DFT (PBEsol) run on Nb6Co7 μ phase, +1% biaxial strain parallel to (0001) finished: unit cell dimension a = 4.856 Å, lattice parameter c = 25.49 Å, calculated density = 9.282 g/cm^3, mean nearest-neighbour distance = 2.496 Å, shortest Nb–neighbor distance in the first coordination shell = 2.594 Å, longest Nb–neighbour distance in the first coordination sphere = 3.101 Å
AM05 run on CoCuSi4 (space group R-3m) finished: theoretical energy band gap = 0.00 eV
DFT (PBE) run on LiNbO3 (space group Cmcm) finished: calculated density = 3.432 g/cm^3, mean nearest-neighbour distance = 1.913 Å, unit cell dimension a = 6.607 Å, lattice constant b = 7.642 Å, lattice parameter c = 5.667 Å, shortest Nb nearest-neighbor distance = 1.785 Å; vs lab value: LiNbO3 (trigonal, R3c): density 4.64 g/cm³ (X-ray density)
DFT (PBE) run on SnSi4C (space group Cm), -2.25% biaxial strain in the (010) plane finished: unit cell dimension a = 10.08 Å, lattice constant b = 3.768 Å, lattice parameter c = 12.24 Å, calculated density = 3.471 g/cm^3, mean nearest-neighbour distance = 2.119 Å, shortest Si–neighbor distance in the first coordination shell = 1.855 Å
DFT (PBE) run on MoTe2, freestanding sheet, uniaxially strained by +1.2% along a shortest lattice vector finished: E_vac − E_VBM = 4.82 eV
hybrid DFT (HSE06) run on BaSnF4 (space group P4/nmm), -0.8% biaxial strain in the (001) plane finished: theoretical direct gap Eg,dir = 4.593 eV
HSE06@PBE run on LaLuAl2O6 (space group I-42m) finished: theoretical direct gap Eg,dir = 5.643 eV
DFT (PBEsol) run on ordered Ge2.5Si0.5N4 (space group R-3m) finished: bulk elastic modulus = 244 GPa
DFT (r2SCAN) run on layered perovskite Na2La2Ti3O10 finished: formation energy from the elements = -3.30 eV/atom
r2SCAN+D3(BJ) run on ZnSnO2 (space group P4mm) finished: formation energy from the elements = -1.28 eV/atom
DFT (PBE) run on ordered Zn0.5Hg0.5Se0.5Te0.5 (space group Pmm2) finished: unit cell dimension a = 4.354 Å, lattice constant b = 4.406 Å, lattice parameter c = 6.247 Å, calculated density = 6.547 g/cm^3, mean nearest-neighbour distance = 2.620 Å
PBE0@PBE run on N-phase NaNbO3 finished: theoretical energy band gap = 5.39 eV; vs lab value: NaNbO3 (Pbcm): band gap 3.4 eV (photoconductivity)
rev-vdW-DF2 run on Sn5SbAs6 (space group Cm), with the lattice vectors of Bi5SbAs6 finished: density of electronic states g(E) within roughly 0.4 eV on either side of the Fermi level = 0.447 states/eV per atom
DFT (PBEsol) run on InLiMn2O4 (space group Pmm2) finished: magnetic moment per atom = 1.24 Bohr magnetons per atom
DFT (PBEsol) run on TiIr3O8 (space group C2/m), P = 5 GPa finished: density of electronic states g(E) within roughly 0.4 eV on either side of the Fermi level = 0.401 states/eV per atom
MS2 run on AgCuAl (space group I4mm) finished: theoretical energy band gap = 0.00 eV
DFT (PBE) run on fcc Fe (remark: not the ground state) finished: density of electronic states g(E) within roughly 0.2 eV on either side of the Fermi level = 1.482 states/eV per atom, Fermi-surface average of vF = 3.761 10⁵ m/s, spin polarization P close to the Fermi level = 13.28 %, G_VRH = 141.0 GPa, Hill Young's modulus EH = 346.1 GPa, second-order elastic constant C11 = 337.8 GPa; vs lab value: Young's modulus 120 GPa (austenite (fcc), 1185 K, dynamic technique), C11 154 GPa (fcc, 1428 K); Fe (Im-3m): shear modulus 80 GPa (99.9+% purity)
PBE0@PBE run on YInGa4Al2N8 (space group Pm), ε = +2.4% along [100], all other strain components zero finished: theoretical direct gap Eg,dir = 3.156 eV
RPBE run on CdMnTe2 (space group Cm), shear strain of +0.75% between the [100] and [010] directions finished: largest local spin magnetic moment μ_spin = 4.059 Bohr magnetons
DFT (LDA) run on InS, freestanding sheet finished: frequency of the lowest Γ-point optical mode (negative values denote imaginary frequencies) = 40.85 cm^-1
DFT (LDA) run on ZnTiO3 (space group C2/m) (remark: doubtful: it includes the strain energy of another functional's geometry) finished: formation energy from the elements = -2.59 eV/atom; vs lab value: ZnTiO3 (R-3): formation enthalpy -309.1 kcal/mol (298 K)
DFT (PBEsol) run on Cr4S3OBr4, freestanding sheet, in-plane strain: +0.5%, biaxial finished: mean nearest-neighbour distance = 2.288 Å, distance between the outermost atomic planes = 5.582 Å, shortest O–neighbor distance in the first coordination shell = 2.064 Å, longest O–neighbour distance in the first coordination sphere = 2.165 Å
DFT (PBEsol) run on LiTiWO5 (space group Amm2) finished: unit cell dimension a = 10.10 Å, lattice constant b = 3.783 Å, lattice parameter c = 9.709 Å, calculated density = 5.705 g/cm^3, mean nearest-neighbour distance = 1.876 Å, shortest O–neighbor distance in the first coordination shell = 1.801 Å
RPBE run on Be2Cd2HgSe5 (space group P3m1) (remark: doubtful: the gap is so narrow that the bands may be inverted) finished: directionally averaged hole effective mass (harmonic mean) = 0.167 m₀
DFT (PBE) run on Tm8CoIn3 (space group P63mc) finished: formation energy from the elements = -0.36 eV/atom
DFT (r2SCAN) run on ordered Ca0.5Sr0.5HfO3 (space group Pmm2) (remark: doubtful) finished: directionally averaged hole effective mass (harmonic mean) = 1.755 m₀
GFN1-xTB (tight binding) run on W3VS8 (space group Pmm2) finished: density of electronic states g(E) within roughly 0.4 eV on either side of the Fermi level = 0.386 states/eV per atom, G_VRH = 29.17 GPa, Hill Young's modulus EH = 74.49 GPa
WC+SOC run on Au (space group I4/mmm) finished: density of electronic states g(E) within roughly 0.2 eV on either side of the Fermi level = 0.299 states/eV per atom, Fermi-surface average of vF = 13.11 10⁵ m/s
DFT (PBE) run on Ba3Zr2O7 (space group I4/mmm) finished: formation energy from the elements = -3.17 eV/atom
vdW-DF-cx run on IrAl3 (space group R-3m) finished: mean atomic volume = 15.3 A^3/atom
DFT (LDA) run on Cr6GaBi (space group P-6m2) finished: density of electronic states g(E) within roughly 0.2 eV on either side of the Fermi level = 1.156 states/eV per atom, largest local spin magnetic moment μ_spin = 0.000 Bohr magnetons, spin polarization P close to the Fermi level = 26.94 %
rev-vdW-DF2 run on ScGe2SbSe5 (space group P3m1) finished: mean atomic volume = 24.1 A^3/atom